Calculated properties

crystal & symmetry & theory & calculated smallest same-k valence-to-conduction gap with SOC [eV] \\
\hline
AgHgSI & Pmma, no. 51 & r²SCAN+rVV10 & 1.68 \\
β-Pb$_3$(PO$_4$)$_2$ & - & r²SCAN+rVV10 & 3.53 \\
Ba$_2$ZnTeO$_6$ & R$\bar{3}$m, no. 166 & r2SCAN & 2.82 \\
MoSi2-type OsAl$_2$ & - & r2SCAN & 1.46 \\
Ba$_3$Hf$_2$S$_7$ & Cmmm, no. 65 & r²SCAN+rVV10 & 0.97 \\
Na$_2$SnBr$_6$ & P$\bar{3}$1m, no. 162 & r²SCAN+rVV10 & 2.15 \\
lapieite (CuNiSbS$_3$) & - & r2SCAN & 0.48 \\
TiSnO$_4$ & Cmmm, no. 65 & r2SCAN & 2.21 \\